Simulation summary

* Ba2ScAuO6 (#225), in the Ba2YAuO6 lattice: HLE16 calculated E_gap 0.56 eV
* NaAg3ZrSe4 (#215): SCAN calculated smallest direct gap 1.891 eV
* VMo3 (Immm): r2SCAN volume per atom 15.0 Å3/atom
* Y3NO3 (R-3m): HSE06 calculated E_gap 3.35 eV
* Ti3ZnAl2 (Cmmm): r2SCAN ΔEf -0.38 eV/atom
* GaPSiSe (#156), in the GaPSiS lattice: HSEsol calculated smallest direct gap 2.584 eV
* ordered PbCdS1.5Te0.5 (#8): r2SCAN conduction-band effective mass 0.27 m0
* Cd5Sn3Se8 (#166): PET-OMat-S (machine-learned potential) volume per atom 25.3 Å3/atom
* ordered W0.75Mo0.25S0.5Se1.5 (#156), +1.5% biaxial (0001) strain at constant perpendicular cell length: HISS calculated E_gap 0.63 eV
* AlB2N3 (#186), biaxial ε∥ = -1%, (0001) plane: HSE06 calculated E_gap 5.07 eV
* Hf2N2Te (#71): PET-MAD-S 1.6 (machine-learned potential) G_VRH 57.90 GPa, VRH Young's modulus 148.5 GPa, Poisson's ratio (Voigt–Reuss–Hill average) 0.282, longitudinal sound velocity vl (polycrystalline) 4.643 km/s, polycrystalline shear wave velocity 2.558 km/s, θD^el 316.8 K
* TiCr2Mn (#216): HISS calculated E_gap 0.00 eV
* Mg2La2Pd (I4/mmm), +3% biaxial strain in the (001) plane, other dimensions held: HSE06 (remark: doubtful) average DOS within approximately ±0.2 eV of the Fermi level 0.641 states/eV per atom
* sodium peroxide (#189): HSE12 calculated smallest direct gap 4.998 eV
* ordered Mg0.6Zn0.3Cd0.1 (#8): r2SCAN volume per atom 20.0 Å3/atom
* KAuSe (Cmcm): vdW-DF-C09 (remark: doubtful: it relaxed to a cell whose proportions differ from the given one's by over 8%) reciprocal of the direction-averaged inverse hole effective mass 0.735 m0